DFT results

## Ti3MoAl2 [P-3m1]
DFT-r2SCAN results
remark: doubtful: the average over energy may be far from the value at the Fermi level itself, and can even change the other way
density of states within about 0.2 eV of the Fermi level: 0.396 states/eV per atom

## Pd5Ag2Se [I4mm]
vdW-DF-C09 results
density of states within about 0.2 eV of the Fermi level: 0.576 states/eV per atom

## TmZnIn [P63/mmc]
optPBE-vdW results
density of states within about 0.2 eV of the Fermi level: 2.945 states/eV per atom
spin polarisation near the Fermi level: -84.40 %
largest spin moment on one atom: 1.275 μB

## YZnSn2 [P4/nmm], +1.2% uniaxial strain along [100]
vdW-DF2 results
density of states within about 0.2 eV of the Fermi level: 0.417 states/eV per atom

## ZnNi5 [Cmmm], on the lattice of MgNi5
optPBE-vdW results
density of states within about 0.2 eV of the Fermi level: 1.278 states/eV per atom
spin polarisation near the Fermi level: -59.35 %
largest spin moment on one atom: 0.419 μB

## Pd6Cu2B [Fm-3m]
DFT-PBEsol results
density of states within about 0.2 eV of the Fermi level: 0.657 states/eV per atom

## MgLa3Ru [Pm-3m], +0.5% biaxial strain in the (001) plane
DFT-r2SCAN results
density of states within about 0.2 eV of the Fermi level: 0.908 states/eV per atom
energy relative to the unstrained cell: 0.377 meV/atom
mean in-plane stress, positive in tension: 0.411 GPa

## LaAgAuGa2 [P4/nmm]
DFT-r2SCAN results
density of states within about 0.2 eV of the Fermi level: 0.531 states/eV per atom

## Mg3Y4Ag [P4/mmm], on the lattice of Mg3La4Ag
DFT-HSE06 results
density of states within about 0.2 eV of the Fermi level: 0.738 states/eV per atom

## ZrPt7 [Fm-3m], +3% uniaxial strain along [111]
v2-sregTM results
density of states within about 0.2 eV of the Fermi level: 0.972 states/eV per atom

## Nb5Te4 [I4/m], +1% uniaxial strain along [001]
DFT (LDA) results
density of states within about 0.2 eV of the Fermi level: 0.647 states/eV per atom

## Ag3Ge [P63/mmc]
DFT-PBEsol results
density of states within about 0.2 eV of the Fermi level: 0.273 states/eV per atom

## Pd7In [I4/mmm], -3% uniaxial strain along [001]
DFT-r2SCAN results
density of states within about 0.2 eV of the Fermi level: 1.195 states/eV per atom
uniaxial stress, positive in tension: -1.862 GPa

## HgSnSeTe [Amm2]
vdW-DF3-opt2 results
density of states within about 0.2 eV of the Fermi level: 0.374 states/eV per atom
mean Fermi velocity: 9.634 10⁵ m/s

## ZrCo7 [Fm-3m]
r²SCAN+SOC results
density of states within about 0.2 eV of the Fermi level: 0.477 states/eV per atom
largest spin moment on one atom: 2.012 μB
largest orbital moment on one atom, in size: 0.075 μB

## TaMoRh8 [Cmmm], +1% biaxial strain in the (001) plane
DFT-r2SCAN results
density of states within about 0.2 eV of the Fermi level: 1.050 states/eV per atom
energy relative to the unstrained cell: 3.134 meV/atom
mean in-plane stress, positive in tension: 3.411 GPa